DFT results

When YAuTe₂ (space group Imm2) is calculated with DFT-HSE06, the calculated Eg is 0.00 eV.
When Co₂SbAs (space group Pmmn) is calculated with DFT-r2SCAN, the total magnetic moment per atom is 0.00 μB/atom.
When SmNi₂B₂ (space group C2/c) is calculated with DFT-r2SCAN, the Re(ε) at 633 nm is 1.3 and the absorptive part ε2 of the complex permittivity for 633 nm light is 16.
When PdZnInGa (space group Cm) is calculated with DFT-r2SCAN, the average volume per atom is 17.7 Å3/atom.